Computed values

* Ga7PAs2Sb4 [Imm2], Sn substituting for As (site 2 of 2), 1 in 4: hybrid DFT (HSE06) calculated max. energy gap near E_F 0.610 eV, calculated HOMO-LUMO energy gap ΔE_HL 0.000 eV
* Ge3Si2C3 [Fmm2]: hybrid DFT (HSE06) calculated max. energy gap near E_F 0.869 eV, calculated HOMO-LUMO energy gap ΔE_HL 0.869 eV